CCSD(T) with measured sublimation enthalpies and rev-vdW-DF2's formation energy of the solid gives the reaction Mo(N(CH3)2)4(g) + 2/3 Si3H8(g) → MoSi2(s) + 4 CH3NCH2(g) + 14/3 H2(g) a ΔrH(298 K) of -0.20 eV.
ωB97M-V with measured sublimation enthalpies and rev-vdW-DF2's formation energy of the solid predicts that the reaction 2 NiCp(NO)(g) + SiCl4(g) + 8 H2(g) → Ni2Si(s) + 2 CpH(g) + 4 HCl(g) + 2 NH3(g) + 2 H2O(g) (remark: this method missed its lab check) has a ΔrH(298 K) of -7.76 eV.